First-principles data

| Crystal | Space group | Case | Theory | Remark | Result |
|---|---|---|---|---|---|
| SnAg | Amm2 | - | HSE06 | - | mean atomic volume 23 Å3/atom |
| NaCl-type caesium fluoride | - | under uniaxial strain of -0.8% in the [001] direction | rSCAN | doubtful | reciprocal of the direction-averaged inverse hole effective mass 1.883 m_e |
| SbScSeSTe | Cm | - | rVV10 | - | E_f -0.9 eV/atom |
| CdIrCa₂C | P4/mmm | keeping the Ca₂IrAgC lattice | SOGGA | - | density of states within about 0.2 eV of the Fermi energy 0.433 states/eV per atom |